According to WC, a neutral Sr vacancy in Cu₂SrO₃ (Cmmm) (pure-element reservoirs, 36-atom supercell) (remark: doubtful: it includes the strain energy of another functional's geometry) has a formation energy of 7.0 eV.
At the LDA level, the neutral Cu interstitial in Al₂GaP₂As (P3m1) (pure-element reservoirs, 24-atom supercell) (remark: doubtful: it includes the strain energy of another functional's geometry) shows a formation energy of 1.6 eV.
According to PBE+D3, a neutral Ag vacancy in Ag₂BaSe₂ (I4/mmm) (pure-element reservoirs, 25-atom supercell) (remark: doubtful: it includes the strain energy of another functional's geometry) has a formation energy of 0.9 eV.
At the PBEsol level, neutral Ga on the In site in ordered In₀.₅Ga₀.₅AlO₃ (R3) (pure-element reservoirs, 40-atom supercell) shows a formation energy of -0.7 eV.
At the r²SCAN+D3(BJ) level, a neutral N vacancy (3-fold site) in InAl₂N₃ (Cmc2₁) (pure-element reservoirs, 48-atom supercell) (remark: doubtful: it includes the strain energy of another functional's geometry) shows a formation energy of 5.1 eV.
At the PET-MAD-S 1.6 (machine-learned potential) level, neutral interstitial La in ThCr2Si2-type Pd₂LaAs₂ (pure-element reservoirs, 25-atom supercell) shows a formation energy of 2.4 eV.
At the r²SCAN level, a neutral H vacancy in AlTh₂H₄ (I4/mcm) (pure-element reservoirs, 42-atom supercell) shows a formation energy of 0.7 eV.
According to MACE-MPA-0 (machine-learned potential), a neutral Hf vacancy in C15 V₂Hf (Fd3̄m) (in the vanadium-rich limit, using a cell of 24 atoms) has a formation energy of 3.5 eV.
At the PBE level, a neutral Ru vacancy in B2 AlRu (Pm3̄m) (in the ruthenium-rich limit, using a cell of 32 atoms) shows a formation energy of 1.6 eV.
At the PBE level, neutral interstitial Si in ordered ZnSn₀.₅Si₀.₅O₃ (R3) (pure-element reservoirs, 40-atom supercell) (remark: doubtful) shows a formation energy of 3.3 eV.
According to PBEsol, a neutral Mn-on-Ti antisite in TiMnO3 (R3c) (40-atom cell, from the pure elements) has a formation energy of 4.3 eV.
At the PBE level, neutral interstitial Al in ordered In₁.₅Al₀.₅O₃ (R3) (pure-element reservoirs, 40-atom supercell) shows a formation energy of 1.3 eV.
At the PBE level, the neutral C interstitial in ordered PtGe₀.₂₅Si₀.₇₅ (Pm) (pure-element reservoirs, 32-atom supercell) (remark: doubtful: it includes the strain energy of another functional's geometry) shows a formation energy of 3.6 eV.
According to vdW-DF, a neutral H interstitial in Li4Sr (P63/mmc) (30-atom cell, Li-rich) (remark: doubtful: it includes the strain energy of another functional's geometry) has a formation energy of -0.8 eV.
According to PET-OMat-S (machine-learned potential), a neutral Ti vacancy in Ti₂Ni (Fm3̄m) (in the nickel-rich limit, using a cell of 24 atoms) has a formation energy of 1.1 eV.
According to LDA, a neutral Ge vacancy (site 2 of 2) in ordered Ge₀.₇₅Si₀.₂₅O₂ (C2/m) (pure-element reservoirs, 36-atom supercell) (remark: doubtful: it includes the strain energy of another functional's geometry) has a formation energy of 12.1 eV.
According to MACE-MPA-0 (machine-learned potential), neutral W on the Mo site in ordered W₀.₅Mo₀.₅STe (P3m1) (pure-element reservoirs, 24-atom supercell) (remark: doubtful: it includes the strain energy of another functional's geometry) has a formation energy of 0.4 eV.
According to PBEsol, the neutral B interstitial in Pt₂MoSi₃ (Pmc2₁) (pure-element reservoirs, 24-atom supercell) has a formation energy of 1.9 eV.
At the r²SCAN+D4 level, a neutral Se vacancy (next to 2 Bi and 4 Sb) in ordered BiSbSe₁.₅Te₁.₅ (P1) (pure-element reservoirs, 30-atom supercell) (remark: doubtful: it includes the strain energy of another functional's geometry) shows a formation energy of 1.8 eV.
At the PET-OMat-S+D3(BJ) (machine-learned potential) level, a neutral Te vacancy (next to 3 Bi and 3 Sb) in BiSbTe3 (P-1) (30-atom cell, from the pure elements) shows a formation energy of 1.9 eV.
At the PBEsol level, a neutral Os vacancy in orthorhombic OsB₂ (Pmmn) (in the osmium-rich limit, using a cell of 24 atoms) shows a formation energy of 3.3 eV.
According to r²SCAN, neutral Ga on the As site (next to 3 Ga and 1 In) in ordered In₀.₅Ga₀.₅Sb₀.₂₅As₀.₇₅ (R3m) (pure-element reservoirs, 32-atom supercell) has a formation energy of 1.5 eV.
According to MACE-MPA-0 (machine-learned potential), neutral P on the In site in ordered In₀.₂₅Ga₀.₅Al₀.₂₅P (Amm2) (pure-element reservoirs, 32-atom supercell) has a formation energy of 1.6 eV.
According to PBE+D3(BJ), neutral W on the Mo site (site 1 of 3) in ordered W₀.₂₅Mo₀.₇₅Se₂ (Pmm2) (pure-element reservoirs, 24-atom supercell) has a formation energy of 0.4 eV.
According to PBEsol, a neutral O vacancy (4-fold site) in polar orthorhombic ZrO₂ (in the zirconium-rich limit, using a cell of 24 atoms) has a formation energy of 0.7 eV.
According to PBE, the neutral H interstitial in Ga₂ZnS₂Se₂ (Cmm2) (pure-element reservoirs, 28-atom supercell) (remark: doubtful: it includes the strain energy of another functional's geometry) has a formation energy of 1.9 eV.
At the PBEsol level, the neutral H interstitial in ordered Si₀.₅Ge₀.₅ (R3̄m) (in the germanium-rich limit, using a cell of 52 atoms) (remark: doubtful: it includes the strain energy of another functional's geometry) shows a formation energy of 1.2 eV.
According to PBE+D4, a neutral N vacancy in AlGaNAs (P3m1) (pure-element reservoirs, 36-atom supercell) (remark: doubtful: it includes the strain energy of another functional's geometry) has a formation energy of 1.6 eV.
According to PET-OMAD-S (machine-learned potential), the neutral H interstitial in α-As (pure-element reservoirs, 32-atom supercell) (remark: doubtful: it relaxed to a cell whose proportions differ from the given one's by over 8%) has a formation energy of 0.9 eV.
According to PBE, a neutral Ti vacancy in gamma-CuTi (in the titanium-rich limit, using a cell of 32 atoms) has a formation energy of 2.8 eV.
At the MACE-MPA-0 (machine-learned potential) level, a neutral O vacancy (site 6 of 8) in ordered Hf₀.₅Zr₀.₂₅Ti₀.₂₅O₂ (Pm) (pure-element reservoirs, 24-atom supercell) shows a formation energy of 5.9 eV.
At the rev-vdW-DF2 level, neutral Se on the Mo site in ordered W₀.₅Mo₀.₅Se₀.₅Te₁.₅ (P3m1) (pure-element reservoirs, 24-atom supercell) shows a formation energy of 4.0 eV.